First-principles data

formula  symmetry  functional  calculated E_g [eV]  measured
orthorhombic CaCl2  Pnnm  HSE06@PBE  7.20  band gap 10.5 eV (single crystal, XPS and quantum yield)